DFT (PBEsol) gives the band of the bend of OH bonded to Ga and In (the 3rd highest in wavenumber of 3 such; 2 modes per cell) on InGaZnO4 (amorphous, surface OH: 6.9 nm⁻²) (1.2 nm² per periodic cell) (remark: not checked against measurements; one small patch, and a learned potential made the glass) a surface-normal component of the infrared intensity per cell of 10 km/mol.